| crystal | case | theory | remark | result |
|---|---|---|---|---|
| electron-impact dissociative attachment of CClBr₂I gas forming CClBr₂ and I⁻ | - | CCSD(T)//ωB97X-D3(BJ) | not checked against measurements | thermodynamic threshold energy at 0 K -1.30 eV |
| non-crystalline InGaZnO₄ formed by cooling at 270 kelvin per picosecond | O atom (of a hydroxyl; neighbours In at 2.12 Å (which has 6 O), In at 2.30 Å (6 O), In at 2.41 Å (4 O); H at 1.022 Å; 1.02 Å from the defect) at interstitial H (charge -1; as a hydroxyl; nearest metals Zn at 2.6 Å, In at 2.7 Å, In at 2.7 Å, In at 2.7 Å and In at 2.9 Å) | HSE06 on r²SCAN geometries | such values missed their lab check; a learned potential made the glass; it may ionize in a larger cell; metals trap two of the electrons, and in HSE06 such forms are almost never as stable as charge +1 | C_Q(¹⁷O) -3.56 MHz; electric field gradient asymmetry parameter 0.45 |